DFT results

Formula, Method, Remark, log10 of the upper limit to the rate constant in s⁻¹ at 300 °C in 100 Pa of N2
the gas-phase reaction HfCpCl3 → HfCl3 + Cp, a collision-limit estimate on ωB97M(2)//PBE0-D3(BJ) with Lindemann falloff, not checked against measurements, -21.8